Crystal & Case & Functional & Remark & (+1/0) charge transition level above the VBM of amorphous In$_3$GaZn$_2$O$_8$ [eV] \\
\hline
Zn_Hf defect near the interface between amorphous HfO$_2$ and the amorphous In$_3$GaZn$_2$O$_8$ beneath it & distance to interface 1 = 2.0 Å, in a-HfO$_2$, O coordination number 8 & HISS & one site in one model; a metastable level in HSE06; includes a wider rearrangement of the stack; involves a charge at which the stack's own anions bond to each other; the same calculation in HSE06 missed its lab check & 1.11 \\
N_O defect near the interface between amorphous Al$_2$O$_3$ and the amorphous In$_3$GaZn$_2$O$_8$ beneath it & at a depth of 0.1 Å in amorphous In$_3$GaZn$_2$O$_8$ from interface 1, with 1 Al, 1 Ga and 1 In nearest neighbors & HISS & one site in one model; a metastable level in HSE06; not converged with the cell's size; the same calculation in HSE06 missed its lab check & 1.91 \\